monoclinic Ni3AgSn2Sb (Cm), (100) biaxial strain, ε = +1.5%
functional: r²SCAN
N(E) within ~0.2 eV of EF: 0.423 states/eV per atom
elastic strain energy: 3.620 meV per atom
⟨σ∥⟩ (tension positive): 2.226 GPa

tetragonal Ti5WMn4 (P4/mmm)
functional: MACE-MPA-0 (machine-learned potential)
K0: 165 GPa

LaYO3 (Imma)
functional: B1WC
theoretical band gap Eg: 5.1 eV

monoclinic TiMnO4 (P21/c), (001) biaxial strain, ε = -2%
functional: HSE06
theoretical band gap Eg: 2.2 eV

trigonal Ba3CaPb2O8 (P-3m1)
functional: r²SCAN
E_form: -2.2 eV per atom

hexagonal Zr2Te (P63/mmc)
functional: r²SCAN
mass density: 6.986 g/cm³
avg. NN distance rNN: 2.950 Å
lattice constant a: 3.618 Å
c lattice constant: 13.00 Å
average nearest-neighbor distance at the 6-coordinate Zr site: 3.041 Å

hexagonal MnGeN2 (P63/mmc)
functional: LDA
remark: doubtful: it includes the strain energy of another functional's geometry
E_form: -0.2 eV per atom

trigonal CoNi2InSb (P3m1)
functional: PBEsol
E_form: 0.0 eV per atom

hexagonal AgZrPd2 (P63/mmc)
functional: HSE06
average volume per atom: 18 Å^3/atom

trigonal CaAt2 (P-3m1)
functional: HSE06+D3
stiffness matrix element C33: 11.10 GPa
stiffness matrix element C44: 2.73 GPa
νH: 0.266

NbRuCoPt (Pmmm), +3% biaxial strain in the (001) plane
functional: r²SCAN
N(E) within ~0.2 eV of EF: 0.762 states/eV per atom
average electron speed at the Fermi level: 3.461 10⁵ m/s
elastic strain energy: 34.58 meV per atom
⟨σ∥⟩ (tension positive): 12.50 GPa

C4H6N4O3Se2 (P-1), -1.6% biaxial strain in the (100) plane
functional: HISS
theoretical band gap Eg: 4.7 eV

orthorhombic Sr4O2TeSe (Amm2)
functional: r²SCAN+rVV10
strong-absorption onset (α = 10 μm⁻¹): 3.703 eV
reflectivity at 589 nm: 15.62 %
n at 589 nm: 2.307
k at 589 nm: 0.003
n at 193 nm: 1.756
k at 193 nm: 1.616

monoclinic Rb2K2AgAuP2 (Pm)
functional: PBEsol
average volume per atom: 29 Å^3/atom

HfZrTiSiS8 (I-4)
functional: MACE-MPA-0+D3(BJ) (machine-learned potential)
remark: without LO-TO splitting
highest optical phonon frequency at Γ: 436 cm⁻¹

rhombohedral Pd2NiSn4 (R-3m)
functional: rev-vdW-DF2
remark: doubtful: it includes the strain energy of another functional's geometry
E_form: -0.4 eV per atom